{"compound": "Ti3InN2", "space_group": "P63/mmc", "system": "neutral Ti interstitial, 48-atom cell, from the pure elements", "method": "OFR2", "remark": "doubtful: it includes the strain energy of another functional's geometry", "ΔE_f [eV]": 5.87}
{"compound": "CaRhGe₂", "space_group": "C2/m", "system": "point defect Ru_Rh, 1 in every 8 substituted", "method": "rev-vdW-DF2", "remark": "doubtful: it includes the strain energy of another functional's geometry", "ΔE_sub [eV]": 0.70}
{"compound": "Ti₃Rh₆SnGe₂", "space_group": "Immm", "method": "PET-OMAD-S (machine-learned potential)", "mean atomic volume [Å3/atom]": 14.3}
{"compound": "ScClI₂", "space_group": "C2/m", "system": "nanosheet, layer count 2", "method": "HISS", "electron affinity χ [eV]": 3.57}
{"compound": "InGa₄As₂Sb₃", "space_group": "Cm", "system": "point defect Se_Sb (next to 4 Ga), 1 in every 9 substituted", "method": "PBEsol", "remark": "doubtful", "ΔE_sub [eV]": -0.19}
{"compound": "Ta₈Ru", "space_group": "I4/mmm", "system": "(110) slab, t_film = 13.8 Å", "method": "PET-OMAD-S (machine-learned potential)", "surface formation energy [J/m²]": 2.77}
{"compound": "Co4NiCu", "space_group": "R3", "system": "neutral Cu vacancy, 24-atom cell", "method": "HISS", "remark": "doubtful: the cells may be in different spin or electronic states, so their differences needn't come from the stated change", "near-Fermi-level density of states (DOS, window half-width ≈ 0.4 eV) [states/eV per atom]": 0.215, "spin polarization around the Fermi energy [%]": -7.08, "net μ_spin per cell [Bohr magnetons]": 35.42, "highest spin magnetic moment among all atomic sites [Bohr magnetons]": 2.200}
{"compound": "Al₄AsSb₃", "space_group": "I-42m", "method": "PBEsol", "remark": "doubtful", "mean clamped-ion dielectric constant": 11.59, "zero-frequency electronic refractive index (directional average)": 3.404}
{"compound": "PdAuAg₄", "space_group": "C2/m", "system": "(010) slab, t_film = 6.1 Å", "method": "PET-OMat-S (machine-learned potential)", "surface formation energy [J/m²]": 0.94}
{"compound": "stannite Ag2CdGeSe4", "space_group": "I-42m", "method": "PBEsol", "bulk elastic modulus [GPa]": 56}
{"compound": "MoCrC", "space_group": "P3m1", "system": "(11-20) surface, 5.9 Å film", "method": "PET-OMat-S (machine-learned potential)", "surface formation energy [J/m²]": 3.04}
{"compound": "Ba₂SrZn₂Ga₂", "space_group": "R-3m", "system": "(11-20) slab, t_film = 6.7 Å", "method": "r2SCAN", "near-Fermi-level density of states (DOS, window half-width ≈ 0.2 eV) [states/eV per atom]": 0.752}
{"compound": "Sc₂HfGe₂", "space_group": "P4/mbm", "system": "(100) slab, t_film = 14.2 Å", "method": "PBEsol", "surface formation energy [J/m²]": 2.01}
{"compound": "β-MoB", "space_group": "Cmcm", "system": "(100) surface, 4.7 Å film", "method": "AM05", "remark": "doubtful: it includes the strain energy of another functional's geometry", "surface formation energy [J/m²]": 4.22}
{"compound": "CaNiSb2", "space_group": "P4/nmm", "system": "neutral Sb vacancy (4-fold site), 32-atom cell, from the pure elements", "method": "MACE-MPA-0 (machine-learned potential)", "ΔE_f [eV]": 2.04}
{"compound": "cubic tin dioxide", "space_group": "Pa-3", "system": "point defect Mo_Sn, dopant: Mo, 25%", "method": "r2SCAN+D3(BJ)", "net μ_spin per cell [Bohr magnetons]": 2, "highest spin magnetic moment among all atomic sites [Bohr magnetons]": 1.305}